K2V3O8 [P4bm], (101) surface by r²SCAN (remark: may be polar) -> surface energy σ 0.65 J/m^2